DFT results

Y6PtIn2 [P-62m], Ta substituting for Y (14-fold site), 1 in every 18 substituted / HSE06 / ΔE_sub: 1.5 eV
V5Ir [Cmmm], (010) surface, 6.2 Å film / LDA / vacuum work function: 4.5 eV
ordered Ga0.2Al0.8As0.4Sb0.6 [Cm] / r2SCAN+rVV10 / directionally averaged hole effective mass (harmonic mean): 0.278 m₀
RuRhAl2 [Fm-3m], neutral Ru vacancy, supercell of 32 atoms / r2SCAN-L (remark: doubtful) / mean density of states in a window of roughly ±0.4 eV centred on E_F: 0.369 states/eV per atom
MoNi8 [I4/mmm], neutral Mo antisite on the Ni site (next to 2 Mo and 10 Ni), supercell of 27 atoms / r2SCAN+rVV10 / mean density of states in a window of roughly ±0.4 eV centred on E_F: 1.129 states/eV per atom
Pd9CuIn2 [P4/mmm], neutral Pd vacancy (site 1 of 4), supercell of 24 atoms / r2SCAN+D3(BJ)-ATM / mean density of states in a window of roughly ±0.4 eV centred on E_F: 0.719 states/eV per atom
Au3In4Sn2 [P-3m1], neutral Au antisite on the Sn site, supercell of 36 atoms / SOGGA / mean density of states in a window of roughly ±0.4 eV centred on E_F: 0.368 states/eV per atom
AuCu5 [Cmmm], (010) facet, d_slab = 11.0 Å / r²SCAN / surface energy: 1.8 J/m2
Cu2Si [P-62m], (10-10) facet, d_slab = 21.9 Å / HISS / mean density of states in a window of roughly ±0.2 eV centred on E_F: 0.238 states/eV per atom
CoAl6Ge2 [P-62m], (10-10) facet, d_slab = 11.5 Å / HISS / vacuum work function: 3.9 eV
AgCu3 [R-3m], (11-20) facet, d_slab = 6.6 Å / BEEF-vdW / computed energy gap: 0.0 eV
NaGaO2 [Pna21], (010) surface, 10.8 Å film / PBEsol+D3 / electron affinity: 3.2 eV
CeSb [Fm-3m], (001) facet, d_slab = 12.5 Å / optPBE-vdW / net magnetic moment μ: 0.4 μ_B/atom
orthorhombic BiCrO3, Sb substituting for Bi, 1 in every 8 substituted / HSE06 (remark: not the ground state; doubtful: the cells may differ in a second way, such as a distortion that only some of them made, so their differences needn't come from the stated change) / computed largest energy gap near the Fermi level: 3.020 eV / computed ε(lowest unoccupied) − ε(highest occupied): 3.020 eV [measured: undoped BiCrO3 (C2/c): band gap 2.7 eV (approximate value)]
BeSe [P4/nmm], neutral Be vacancy, supercell of 64 atoms / r2SCAN+D3(BJ) (remark: doubtful: the moment doesn't fit the electron count, so bands are partly filled on this k-mesh) / total spin magnetic moment of the cell: 1.333 Bohr magnetons / highest spin moment of any atom: 0.154 Bohr magnetons
Mo2CrRuN4 [P3m1], (11-20) facet, d_slab = 5.6 Å / r²SCAN / surface energy: 2.1 J/m2
Hg2ZnTe3 [P3m1] / WC / computed ε(lowest unoccupied) − ε(highest occupied): 0.000 eV
CaCu8As4 [I4/m], (101) facet, d_slab = 10.7 Å / PBEsol / surface energy: 1.1 J/m2
BaSnCuSe3, (001)-oriented film, roughly 9 angstroms thick, using the ordered phase's crystallographic axes, outermost selenium atoms replaced by sulfur / r²SCAN / vacuum work function: 4.7 eV
PbNbO3 [Pm-3m], neutral O vacancy, supercell of 40 atoms / PBEsol / mean density of states in a window of roughly ±0.4 eV centred on E_F: 0.327 states/eV per atom
MgNiO3 [R-3], (0001) surface, 4.5 Å film / HSE06+BSE / exciton binding energy (lowest direct state): 1.653 eV / lowest optically allowed excitonic transition energy: 2.371 eV
RbAlO2 [I-42d], (110) facet, d_slab = 7.9 Å / HSE06 / electron affinity: 1.3 eV
CdZn2Se3 [Cc], (010) facet, d_slab = 6.1 Å / r²SCAN / ionization potential (IP): 5.8 eV
Sc3In5 [Cmmm], Al substituting for In (site 3 of 3), 1 in every 20 substituted / r²SCAN / ΔE_sub: 0.2 eV